Compound  Symmetry  Theory  Result
RuPt2Al4  C2/m  DFT-r2SCAN  magnetization M 0.05 μB/atom
orthorhombic In₄B₃P₇  Imm2  PET-MAD-S 1.6 (machine-learned potential)  Debye temperature derived from elastic moduli 435.1 K